Simulation summary

According to DFT-r2SCAN, LiSiB [F4̄3m] (temperature: 300, carriers: electrons, doping: 19) has a longitudinal elastic constant c_l (input to AMSET) of 312 GPa.